Simulation summary

Task: estimate the MACE-MPA-0 (machine-learned potential) result for intermetallic W2Ni3IrCo2 (space group Pm).
Answer: V/N 12.4 A^3/atom

Task: estimate the LDA result for cesium rubidium scandium fluoride (Cs2RbScF6) (space group Fm-3m).
Answer: V/N 19.1 A^3/atom